DFT results

gas-phase reaction SeH(NH2) → SeH + NH2 / CCSD(T)//PBE0-D3(BJ) (remark: not checked against measurements) / bond dissociation enthalpy (BDE) at 298 K: 231.0 kJ/mol
gas-phase reaction SiMe3(NEt2) + NH3 → SiMe3(NH2) + HNEt2 / PBE0-D3(BJ) / absolute value of the TS imaginary frequency: 1021 cm^-1 / interatomic distance between nitrogen and hydrogen in the transition state, for the bond that breaks: 1.383 Å / interatomic distance between silicon and nitrogen in the transition state, for the bond that breaks: 1.921 Å / interatomic distance between nitrogen and hydrogen in the transition state, for the bond that forms: 1.194 Å / interatomic distance between silicon and nitrogen in the transition state, for the bond that forms: 2.119 Å
gas-phase reaction Hf(MeCp)2(CH3)2 + HOSiH2OSiH2OH → Hf(OSiH2OSiH2OH)(MeCp)(CH3)2 + MeCpH, second reactant: a molecular model of a pair of neighbouring silanols; surface modeled: silica; MeCpH: 1-methylcyclopentadiene / ωB97X-D3(BJ) / second reactant's reacting H–O bond length: 0.97 Å / Mayer bond order of the reacting H-O bond in the second reactant: 0.93
Si(100)-(2×1), with one Cl on each dimer atom, C atom (in C2H4; bonded to 2 H and C, and to Si of the surface; one of 2 alike) of reacted C2H4 (inserted into a surface Si-Si bond), coverage 0.85 per nm² / HSE06 ΔSCF on r²SCAN+rVV10 geometries (remark: not checked against measurements; other products may be lower) / C 1s core-electron binding energy shift (ΔCEBE) relative to C bound to 2 H and C in an isolated C₂H₄ molecule: -1.28 eV
baddeleyite (ZrO₂), F-Si pair (FO–SiZr), defect charge -1, O site with CN = 4, C1 point symmetry / r2SCAN / mean Si–O distance (defect Si to 3 O neighbours): 1.762 Å / mean F–Zr distance (defect F to 2 Zr neighbours): 2.196 Å / total magnetic moment (spin contribution): 0 μB
bimolecular gas-phase insertion step SiCl₂ + AlCl₃ → Al(SiCl₃)Cl₂ / ωB97X-D3(BJ) / q(Al) (Hirshfeld, product): 0.46 e / q(Si) (Hirshfeld, product): 0.20 e
SiBr₄ adsorption complex on clean Cu(111), not dissociated, surface concentration 1.14E14 cm-2 / rev-vdW-DF2 (remark: the same calculation in r2SCAN+rVV10 missed its lab check; at best metastable, as a reacted form is lower in r2SCAN+rVV10) / ΔE_ads (negative means binding): -0.54 eV
Al [Fm3̄m], [110] compression with full transverse and shear relaxation / r2SCAN / transverse strain along [001] at 12% compressive strain: 4.6 %
gaseous Mn(CO)2, name: dicarbonylmanganese / ωB97M-V//ωB97X-D3(BJ) (remark: unsure, as CCSD(T) disagrees) / IE_ad: 6.16 eV
MoSi₂(110)/wz-GaN(0001)/MoSi₂(110) stack in short circuit, 8 cation planes thick, tetragonal MoSi2 strained to fit the film, single domain / HSE06 band edges on the r²SCAN+rVV10 line-up (remark: this method missed its lab check; the electrode is strained by up to 5.8%; an electrode reconstructed; an interface reacted; in GaN, electron barriers came out too high and hole barriers too low) / Schottky barrier for electrons ΦBn (P away from the contact): 1.10 eV / EC − EF at the interface that the polarisation points towards: 1.75 eV / hole barrier Φh at the interface with negative bound polarization charge: 2.14 eV / φBp at the interface where P points from the film into the electrode: 1.49 eV
disordered RuO₂ adlayer on Ru(0001) with surface OH coverage of 3.8 per nm² (model of native RuOx on Ru), HfCl4 adsorbed on a full inhibitor layer of bis(dimethylamino)dimethylsilane (bound by SiMe2(NMe2)2 + H* → SiC4H12N* + C2H7N; 1.9 per nm²), in-plane cell area 1.57 nm² / transition-state theory on r²SCAN+rVV10 (remark: not checked against measurements; one patch of a glass that a learned potential made; with estimated vibrations) / Arrhenius activation energy for molecular desorption (250 °C): 0.64 eV / log10 of the pre-exponential factor for molecular desorption in s⁻¹ at 250 °C: 18.7 / log10 of the rate coefficient for molecular desorption in s⁻¹ at 150 °C: 11.1 / log10 of the rate coefficient for molecular desorption in s⁻¹ at 250 °C: 12.6
aqueous conversion of [SnF3(H2O)3]⁺ (octahedral, singlet) to [SnF3(H2O)4]⁺ (pentagonal bipyramidal, singlet), equation balanced using liquid H2O / PBE0-D3(BJ)/SMD//B3LYP-D4 with no outer waters (remark: not checked against measurements) / standard Gibbs energy change (ΔG°, 25 °C): 28.4 kJ/mol